DFT results

Calculations on AlH(iPr-amd) adsorbed on Al-terminated θ-CuAl2(001) (iPr-amd: N,N'-diisopropylacetamidinate) with rev-vdW-DF2 yield a longest C-N bond length in the adsorbate of 1.56 angstrom and an intra-adsorbate Al–H bond length of 1.61 angstrom. With transition-state theory on r2SCAN+rVV10, we obtain for the reaction [C6H17N2Si]* + Ti(NMe2)4 → NMe2* + [C6H17N2Si]Ti(NMe2)3* (Ti(NMe2)4 = tetrakis(dimethylamido)titanium) at a full inhibitor layer of bis(dimethylamino)dimethylsilane (bound by SiMe2(NMe2)2 → SiC6H17N2* + ½ H2; 1.9 per nm²), less one molecule per cell, on pristine Ru(0001) (1.57 nm² surface unit cell, gas-phase pressure of 10 Pa) (remark: not checked against measurements; from a constrained structure, not a true saddle; with estimated vibrations) a log10(A / s⁻¹) for the reaction from the adsorbed state at 250 °C of 8.1 and a log10 of the rate constant from the adsorbed state in s⁻¹ at 250 °C of -15.2.